DFT results

1. Ag1 P2 U1 (#139): HSE06 (remark: doubtful: it includes the strain energy of another functional's geometry) E_form -0.68 eV/atom
2. Mg1 Pb1 Sn1 Te3 (#44): vdW-DF2 E_form -0.52 eV/atom
3. As4 Ca1 Mg5 (#164): PET-MAD-S 1.6 (machine-learned potential) E_form -0.95 eV/atom
4. ordered ZnPbS0.5Se1.5 (#156): HSE06 E_form -0.60 eV/atom
5. Au1 Bi3 O6 (#10): WC E_form -0.99 eV/atom
6. Ag3 Au4 Mn2 (#12): HSE06 E_form -0.20 eV/atom
7. Al3 Ce1 Cu2 (#191): PBEsol E_form -0.39 eV/atom
8. Al3 Ga5 N1 Sb7 (#25): PBEsol E_form -0.05 eV/atom
9. Al4 In2 P3 Sb3 (#115): LDA (remark: doubtful: it includes the strain energy of another functional's geometry) E_form -0.22 eV/atom
10. Ag4 Au3 In3 Pd2 (#156): SevenNet-l3i5 (machine-learned potential) E_form -0.06 eV/atom
11. Bi1 Ca2 Cu2 Sb1 (#115): BEEF-vdW E_form -0.53 eV/atom
12. As4 In8 N3 Sb1 (#156): PBEsol E_form 0.12 eV/atom
13. Tl2NbBr4I2 (I4/mmm): MS2 (remark: doubtful: it includes the strain energy of another functional's geometry) E_form -0.80 eV/atom
14. Ag1 Au1 Sc1 (#123): PBEsol E_form -0.61 eV/atom
15. chalcopyrite CdGeAs2: mBEEF E_form -0.15 eV/atom [measured: formation enthalpy = -64.8 kJ/mol]
16. Al1 Na1 Te2 (#164): RPA@r2SCAN (remark: doubtful: it includes the strain energy of another functional's geometry) E_form -0.84 eV/atom
17. ordered Ca2AsCl0.5I0.5 (#166): PBEsol E_form -1.59 eV/atom
18. C4 Ta5 Zr1 (#156): r2SCAN E_form -0.50 eV/atom
19. Ba4 O8 Sb1 Y1 (#65): PBEsol E_form -2.79 eV/atom
20. Ga1 In5 Se6 (#8): r2SCAN+rVV10 (remark: doubtful: it includes the strain energy of another functional's geometry) E_form -0.65 eV/atom
21. Fe5 Ni1 Pd1 Pt1 (#38): OFR2 (remark: doubtful: it includes the strain energy of another functional's geometry) E_form -0.04 eV/atom
22. Co1 Ge1 Mo1 (#62): r2SCAN E_form -0.08 eV/atom
23. Ba1 Bi1 F1 Te2 (#12): LAK (remark: doubtful: it includes the strain energy of another functional's geometry) E_form -1.74 eV/atom
24. Au9 Cu2 Mn1 (#123): PBEsol E_form -0.01 eV/atom